[DFT-r2SCAN] Pt₂RhCoLa₈ [P2/m, no. 10]: platinum electric field gradient (V_zz) = -36.0 ×10²¹ V/m², platinum electric field gradient (EFG) asymmetry parameter = 0.59
[HSE06+SOC] Ru₅Ta₃B₂ [P4/mbm, no. 127], conduction-band electrons: maximum power factor divided by relaxation time at 600 K = 1.7 ×10¹⁰ W/(m K² s), maximum power factor divided by relaxation time at 900 K = 1.8 ×10¹⁰ W/(m K² s)
[DFT-r2SCAN] Ca2ScTaO6 [P21/c]: electron polaron effective mass = 1.8 mₑ
[r2SCAN+SOC] Pd₈Fe₂Ti [C2/m, no. 12]: MAE/V = 0.12 MJ/m³, magnetocrystalline anisotropy energy = 0.058 meV per magnetic atom, magnetic anisotropy field H_K = 0.55 T, magnetic hardness parameter κ = 0.71, theoretical maximum energy product = 57 kJ/m³
[r2SCAN with HSE06 band edges] AlBa₃F₉ [Pnma, no. 62], Ba interstitial (Baᵢ): number of unpaired electrons in the 0 charge state = 0.00
[r2SCAN+rVV10] PuNCl [R3̄m, no. 166]: on-site magnetic moment m_Pu = 3.65 μB, on-site magnetic moment m_N = -0.23 μB
[r2SCAN with HSE06 band edges] Ca3(BO3)2 [R-3c], Pr on Ca's site, in the growth that favours it most: formation energy for E_F in the middle of the band gap = -0.43 eV
[DFT-r2SCAN] Pt₂MgCaGe₂ [P3̄m1, no. 164]: platinum electric field gradient (V_zz) = 20.2 ×10²¹ V/m², platinum electric field gradient (EFG) asymmetry parameter = 0.00
[DFT-r2SCAN] La6RuSn2 [P-62m], 119Sn Mössbauer spectrum: tin electric field gradient (V_zz) = -1.66 ×10²¹ V/m²
[DFT-HSE06] KF5 [P-1]: computed band-gap energy = 4.14 eV
[r2SCAN+SOC] Sn₂Ba₃ [P4₃2₁2, no. 96], p-type carriers (remark: The undoped crystal's own electrons and holes change the coefficient by 10 μV/K or more up to 10¹⁹ per cm³ at 600 K and up to 10²⁰ at 900 K, and the second set's often at heavier doping and lower temperature too. Those values, of which some even have their sign reversed, hang on the gap, and on giving electrons and holes the same relaxation time. r2SCAN usually makes a gap too narrow. HSE06 gives these bands a gap of 0.71 eV): S (600 K, doping 1e+18 cm⁻³) = 31 μV/K
[DFT-r2SCAN] La4Ti3O12 [R-3]: average linear thermal expansion coefficient at 300 K = 10.5 10⁻⁶/K, α_L (full QHA, 300 K) = 11.3 10⁻⁶/K, Gruneisen constant at 300 K = 1.87, thermal pressure coefficient at 300 K = 5.0 MPa/K, zero-point volume expansion = 0.68 % of volume
[r2SCAN+rVV10] NpSc₂K₃Se₆ [C2/m, no. 12]: Sc–Se nearest-neighbor distance = 2.76 Å, Np–Se nearest-neighbor distance = 2.91 Å, K–Se nearest-neighbor distance = 3.17 Å
[DFT-r2SCAN] Pd2AuSb [P4/mmm]: magnitude of C_Q(Au) = 81.3 MHz, highest nuclear quadrupole resonance frequency of gold = 40.7 MHz
[DFT-r2SCAN] IrMgB [P6̄m2, no. 187]: iridium electric field gradient (V_zz) = -9.92 ×10²¹ V/m², iridium electric field gradient (EFG) asymmetry parameter = 0.00
[r2SCAN+rVV10 shifted to the HSE06 gap] C₃₂H₃₂N₂O₂ [P1̄, no. 2]: refractive index n (λ = 589 nm) = 2.68